Computed values

With rSCAN, we obtain for SiSn (P-3m1) a computed widest gap near the Fermi level of 0.478 eV and a computed gap between filled and empty levels of 0.478 eV.
Calculations on KCdIrCl6 (C2) with HSE06 yield a lattice constant a of 6.567 Å, a lattice constant c of 6.883 Å, a density of 3.594 g/cm³, a mean distance to the nearest neighbour of 2.476 Å and a mean distance from K to its 6 nearest neighbours of 3.180 Å.
Calculations on a neutral As-on-Fe antisite in FeZrAs2 (P4/nmm) (32-atom cell) with r²SCAN yield a mean outward shift of the defect site's first shell of neighbours of 0.293 Å and a largest shift of a host atom of 0.302 Å.
With r²SCAN, we obtain for a neutral yttrium monovacancy (site 2 of 2) in Y6SiTe3S2 (No. 12) (supercell size: 36 atoms, reference: pure elements) a formation energy of 2.11 eV.